Calculated properties

[r2SCAN] ZrVO4F (#12): ΔE_hull = 0.0 meV/atom, cohesive energy of the solid = 6.42 eV atom⁻¹, theoretical density = 3.97 g cm⁻³
[r2SCAN] V2CrAl (P4/mmm): interband ε_2 at 3 eV = 29, interband ε_2 at 5 eV = 7.4
[r2SCAN] La2Pd3AuZn4 (#115): number of 5d electrons per lanthanum atom in filled states = 2.3, lanthanum 5d band centre (filled states only, Fermi level at zero) = -2.43 eV, number of 4f electrons per lanthanum atom in filled states = 0.2, lanthanum 4f band centre (filled states only, Fermi level at zero) = -1.95 eV, number of 4d electrons per palladium atom in filled states = 9.5, palladium 4d band centre (filled states only, Fermi level at zero) = -3.18 eV
[r2SCAN] Rh4GaSb (#63): V/N = 14.8 Å³/atom
[r2SCAN] ScCuAg (#123): electric field gradient (EFG) V_zz at copper nuclei = -2.88 ×10²¹ V/m², Cu quadrupolar asymmetry parameter η_Q = 0.00, magnitude of e²qQ/h at the Cu site = 15.3 MHz, highest ν_NQR(Cu) = 7.65 MHz, electric field gradient (EFG) V_zz at silver nuclei = -1.92 ×10²¹ V/m², Ag quadrupolar asymmetry parameter η_Q = 0.00
[r2SCAN] CaGa (Cmcm): interband ε_2 at 0.5 eV = 10, interband ε_2 at 0.75 eV = 12, interband ε_2 at 1 eV = 12, interband ε_2 at 1.25 eV = 20, interband ε_2 at 1.5 eV = 24, interband ε_2 at 2 eV = 15
[r2SCAN] Ag3F8 (P21/c): number of 4d electrons per silver atom in filled states = 9.0, normalized first moment of the occupied Ag 4d projected density of states about the VBM = -2.97 eV, number of 2p electrons per fluorine atom in filled states = 5.6, normalized first moment of the occupied F 2p projected density of states about the VBM = -2.80 eV
[r²SCAN+rVV10] KCuBr2 (#63): mean atoms-in-molecules (AIM) charge on K = 0.85 e, mean atoms-in-molecules (AIM) charge on Cu = 0.51 e, mean atoms-in-molecules (AIM) charge on Br = -0.68 e